Task: estimate the r²SCAN+rVV10 result for rhombohedral Lu8O8H3F5 in R3m, rhombohedral.
Answer: atomic volume 12.1 Å^3/atom